Calculated properties

* MgO₁₁Ti₅ (Cmc2₁): r2SCAN total magnetic moment per atom 0.0 μB/atom
* Ag₃Pd₆Sn (P2/m): r2SCAN total magnetic moment per atom 0.0 μB/atom